| formula | system | functional | Mg–C distance (center to ligand) [angstrom] | d(Mg–Cl) [angstrom] | carbon–magnesium–chlorine angle [degrees] |
|---|---|---|---|---|---|
| gaseous MgPhCl⁻ | doublet, anion of: chloro(phenyl)magnesium | ωB97X-D3(BJ) | 2.152 | 2.315 | 113 |